Simulation summary

Compound  System  Functional  Remark  Result
α-cristobalite SiO2(101) with 4.9 Q³ silanols/nm²  O atom (in Cl3H2HfO3Sn; bonded to H and Sn; accepting an H bond from O) of the adsorbed product of the step Sn-O-H* + HfCl4 → Sn-O-HfCl3* + HCl (earlier: SnCl4 binds at O-H and loses Cl as HCl, then H2O replaces the grafted group's Cl with OH, releasing HCl (three times)), coverage 0.61 × 10¹⁴ cm⁻²  r2SCAN+rVV10  the product may have lower forms  internuclear distance of the oxygen-hydrogen bond 0.96 Å; internuclear distance of the oxygen-tin bond 1.95 Å; H-to-acceptor distance in the hydrogen bond received from oxygen 1.90 Å; height z (z = 0 at the top heavy atom of the adsorbate-free surface) 1.6 Å
uncovered monoclinic HfO2 (-111)  ligand transfer O* + BF3 → O-BF2* + F*, which hands F to a top Hf atom (originally bonded to 6 O), 1.31 nm² slab cell  ωB97M-V//r2SCAN+rVV10  not checked against measurements  adsorption energy of the unreacted molecule (negative = exothermic) -2.62 eV; energy change from the separated reactants to the product -2.18 eV